Computed values

DFT (r2SCAN) run on ZnAl3 (space group Pm-3m) finished: absorption of a small sphere in water (400 to 700 nm) = 3.6 μm²/μm³, absorption of a small sphere in water (700 to 1350 nm) = 1.1 μm²/μm³
r²SCAN+rVV10 run on Ba2OSe (space group Cmc2_1, orthorhombic) finished: distance to the next valence band = 0.00 eV
r²SCAN+rVV10 run on CsCmGeS4 (space group P212121) finished: quadrupole coupling size (Ge) = 13.7 MHz, highest NQR line (Ge) = 2.20 MHz
DFT (r2SCAN) run on CrMn (space group Pm-3m) finished: states at the Fermi level = 0.67 per eV per atom
DFT (r2SCAN) run on Pt9AgGa2 (space group P4/mmm, tetragonal) finished: unscreened plasma energy of free electrons = 4.71 eV, least unscreened plasma energy over polarisations = 4.06 eV, plasmonic quality −ε1/ε2 at 633 nm = 0.12, sunlight absorbed by an opaque piece = 34 %, daylight through a 10 nm film = 15 %, width of hyperbolic range = 0.00 eV
DFT (r2SCAN) run on Nd3Co13B2 (space group P6/mmm, hexagonal) finished: width of hyperbolic range = 0.00 eV, mean interband ε2 from 800 to 2500 nm = 53
DFT (r2SCAN) run on Hf5Rh4Cu (space group P4/mmm, tetragonal) finished: states at the Fermi level = 0.77 per eV per atom
r²SCAN+U run on langasite Ba3Fe3TaSi2O14 finished: mean spins with what they induce (Fe) = 5 μB
DFT (r2SCAN) run on Mg3PdZn2 (space group P4/mmm, tetragonal) finished: reflectance (450 nm) = 80 %, reflectance (550 nm) = 81 %, reflectance (633 nm) = 86 %, reflectance (650 nm) = 86 %
r²SCAN+rVV10 run on IBr (space group Cmcm) finished: energy above hull = 0.0 meV/atom, cohesive energy = 1.54 eV/atom, density = 4.71 g/cm³, formation energy with spin-orbit coupling = -0.077 eV/atom [experiment: IBr (Cmc21): formation enthalpy -10.5 kJ/mol (298 K); IBr (orthorhombic, Cmc21): density 4.3 g/cm³ (298 K)]
DFT (r2SCAN) run on Fe2Ni3Rh3 (space group Pmmm, orthorhombic) finished: mean Bader charge (Fe) = 0.66 e, mean Bader charge (Ni) = -0.01 e, mean Bader charge (Rh) = -0.44 e
DFT (r2SCAN) run on ordered YSe0.75S0.25 (space group Pm-3m, cubic) finished: interband ε2 (3 eV) = 1.1, interband ε2 (5 eV) = 4.8
DFT (r2SCAN) run on BaAg2 (space group I4_1/amd, tetragonal) finished: width of hyperbolic range = 0.00 eV, mean interband ε2 from 800 to 2500 nm = 26
DFT (r2SCAN) run on Y3Si2O6Cl5 (space group C2/m, monoclinic) finished: nearest neighbours (Si–O) = 1.61 Å, nearest neighbours (Y–O) = 2.21 Å, nearest neighbours (Y–Cl) = 2.65 Å
hybrid DFT (HSE06) run on AgInHfTe3 (space group Cmcm, orthorhombic) finished: calculated least direct gap = 0.47 eV, calculated band gap with spin-orbit coupling = 0.28 eV, calculated least direct gap with spin-orbit coupling = 0.37 eV
r²SCAN+rVV10 run on K3SnIrCl8 (space group Pmn2_1, orthorhombic) finished: gap slope with pressure = -5.7 meV/GPa, calculated gap slope with log volume = 0.11 eV, calculated least direct gap slope with log volume = 0.11 eV, hydrostatic bulk modulus = 19.0 GPa